First-principles data

Q: What does r²SCAN give for an O atom (neighbours In at 2.06 Å (which has 6 O), In at 2.09 Å (5 O), In at 2.11 Å (6 O); 2.67 Å from the defect) at an O vacancy holding one H (charge -1; as H on metal; the missing O was bonded to 3 In; nearest metals In at 1.9 Å, In at 2.0 Å, In at 2.4 Å, In at 2.7 Å and Zn at 4.0 Å) in amorphous In-Zn oxide (In:Zn = 5:1) (remark: such values missed their lab check; a learned potential made the glass; the structure isn't a minimum in HSE06; it may ionize in a larger cell; metals trap two of the electrons, and in HSE06 such forms are almost never as stable as charge +1)?
A: The quadrupole coupling C_Q of ¹⁷O is 3.82 MHz and the field-gradient asymmetry η is 0.59.

Task: estimate the PBE0-D3(BJ)/SMD//B3LYP-D4 with no outer waters result for the aqueous conversion of [Ru(C2H5O7P2)(OH)(H2O)3]⁻ (octahedral, doublet, ligand bound by 2 phosphoryl O, protonated at alcohol O and phosphoryl O) to [Ru(C2H6O7P2)(OH)2(H2O)2]⁻ (octahedral, doublet, ligand bound by 2 phosphoryl O, protonated at alcohol O and phosphoryl O ×2) (balanced by liquid water; ligand, in any protonation state: 1-hydroxyethane-1,1-diphosphonate) (remark: not checked against measurements).
Answer: standard Gibbs energy change at 25 °C -1.1 kJ/mol

Q: What does r²SCAN+rVV10 on rev-vdW-DF2 geometries give for an ordered monolayer of the silanetriol C4H12O3Si (O-H* + R-Si(OH)3 → O-Si(OH)2R* + H2O, R = butyl) on hydroxyl-terminated α-Al2O3(0001) (bridging OH, 15.3 nm⁻²) (remark: not checked against measurements; the silanes aren't cross-linked; a small difference, which magnifies errors)?
A: The reaction energy per added molecule (on going from 3.41 to 5.11 per nm², negative if favourable) is 0.6 eV.

Task: estimate the r²SCAN-D4//ωB97X-D3(BJ) result for e + HfF2Cl2 → F + HfFCl2+ + 2e (dissociative ionization, gas phase) (remark: not checked against measurements).
Answer: thermochemical threshold energy at 0 K 14.75 eV

Q: What does r²SCAN on HSE06 geometries give for a Zn–Zn defect pair (ZnGa–ZnGa) in InGaZnO4 (IGZO) [P2/m] (Ga and Zn ordered in rows, charge -1, spin 1/2, about Cs symmetry, nucleus: In with 6 O at 2.16 to 2.21 Å, 3.28 Å from the atom with the most spin) (remark: the isotropic part lacks core polarization)?
A: The isotropic ¹¹⁵In hyperfine coupling a is -15.5 MHz and the axial ¹¹⁵In hyperfine coupling b (A∥ = a + 2b) is -0.09 MHz.

Q: What does r²SCAN give for the (31-42) twin interface in MoP (WC type) (remark: not checked against measurements)?
A: The work of separation to the crystal's plain, relaxed faces is 2.82 J/m² and the work of cleaving the perfect crystal on the boundary's planes is 4.72 J/m².

Task: estimate the PBEsol ΔSCF on r²SCAN+rVV10 geometries result for a Co atom (in a molecule with no bond to the surface; bonded to 5 C and Co; one of 2 alike) of intact adsorbed dicobalt hexacarbonyl tert-butylacetylene on amorphous SiO2 with a surface OH density of 4.1 nm⁻² (at a coverage of 0.69/nm²) (remark: its lab check passed, but had no case like this; one small patch, and a learned potential made the glass; the surface is metastable, as it has a lower form; its calibration, in a metal, may not carry over; less sure for a transition metal in a compound).
Answer: core-level Co 2p3/2 binding energy (from the vacuum level of the adsorbate-free surface, calibrated to one measured line) 786.15 eV

Task: estimate the GGA-PBEsol result for perovskite SrTiO3 with 1 Ta for Ti and 1 N for O in 4 formula units (lowest arrangement found, stress-free, space group P4, pseudocubic axes a ≤ b ≤ c) (remark: the same calculation in PBEsol on the r2SCAN+rVV10 structure missed its lab check).
Answer: optical permittivity along a 6.16, optical permittivity along b 6.16 and optical permittivity along c 6.73

Q: What does r²SCAN+rVV10 give for the reaction Si-H + H2 → Si-H + H2 of one molecule with one Si-H bond in hydrogenated amorphous silicon, with 10% H (modelled as H12Si108) (at one 1.49 Å bond picked for a low transition state, with the attacked Si bonded to 2 H and 2 Si, and the leaving H to 1 Si, at the transition state) (remark: a learned potential made the glass; other bonds change too; the highest of 2 saddles; a higher saddle may lie on the way)?
A: The distance from the attacked Si to the leaving H is 1.77 Å, the distance from the attacked Si to the molecule's attacking H is 2.66 Å, the distance from the molecule's attacking H to the transferred H is 1.41 Å and the distance from the leaving H to the transferred H is 0.83 Å.

Q: What does r²SCAN + T-matrix give for Ti substituting for In (TiIn) in zincblende indium phosphide (in the q = +1 charge state) (remark: not checked against measurements; the defect's scattering is probably a little low; a weak resonance can come from the cell's size)?
A: The resonant phonon-scattering frequency is 3.0 THz.

Q: What does r²SCAN give for an O atom (neighbours Zn at 2.02 Å (which has 4 O), Zn at 2.06 Å (4 O), Zn at 2.09 Å (4 O), In at 2.12 Å (5 O); 2.34 Å from the defect) at an O vacancy (charge +2; the missing O was bonded to 3 In and 2 Zn; nearest metals Zn at 2.2 Å, In at 2.4 Å, In at 2.4 Å, Zn at 2.4 Å and In at 2.6 Å) in a-InZnO (In:Zn = 1:2) (remark: not checked against measurements; a learned potential made the glass; without the cell's charged background, about 0.2 eV higher per unit of positive charge; with the core hole its sign may differ)?
A: The initial-state O 1s binding-energy shift (relative to its element's mean in the defect-free film) is 0.60 eV and the initial-state O 1s binding-energy shift (relative to the same atom without the defect) is 1.00 eV.

Task: estimate the r²SCAN with semicore states result for an O atom (bonded to 4 In at 2.10 to 2.29 Å) in In2O3 with an amorphous structure (quenched sample no. 2, free of defects) (remark: such values missed their lab check; a learned potential made the glass; the sign means little, as η is near 1).
Answer: quadrupole coupling C_Q of ¹⁷O 2.06 MHz

Q: What does r²SCAN ΔSCF on r²SCAN+rVV10 geometries give for a P atom (bonded to 3 H, and to Hf of the surface) of intact adsorbed PH3 on clean monoclinic HfO2(-111) slab (at a coverage of 0.76/nm²) (remark: not checked against measurements)?
A: The core-level P 2p3/2 binding-energy shift (relative to P bonded to 3 H in gaseous PH3) is -0.38 eV, the initial-state part of the P 2p3/2 shift (relative to P bonded to 3 H in gaseous PH3) is 1.17 eV and the final-state (screening) part of the P 2p3/2 shift (relative to P bonded to 3 H in gaseous PH3) is -1.55 eV.

Q: What does GGA-PBEsol give for B randomly substituted for Si in MoSi2 (molybdenum disilicide) [I4/mmm] (c = 3.2/100 per lattice site, or 5% relative to Si sites only)?
A: The density is 6.36 g/cm³ and the volume change from the perfect crystal with as many sites (uncertain by 0.5 points or more) is -1.4 %.

Q: What does r²SCAN+rVV10 give for Mo(110) slab, initially bare, with H surface coverage of 28.6 atoms per square nanometre (0.84 nm² supercell) (remark: a rebuilt layer, which a real surface needn't reach)?
A: The mean Bader charge before the modification (surface Mo bonded to 4 H of the added atoms) is -0.07 e, the mean Bader charge after the modification (surface Mo bonded to 4 H of the added atoms) is 0.55 e, the mean length of the intact back bonds to Mo before the modification (surface Mo bonded to 4 H of the added atoms) is 2.695 Å and the mean length of the intact back bonds to Mo after the modification (surface Mo bonded to 4 H of the added atoms) is 2.741 Å.

Task: estimate the rev-vdW-DF2 result for acetylacetonate transfer from adsorbed Al(acac) to the Ir(111) surface to leave a bare Al adatom (acac: acetylacetonate) (remark: this method puts whole depositions too far uphill).
Answer: reaction energy (each species adsorbed separately) 1.48 eV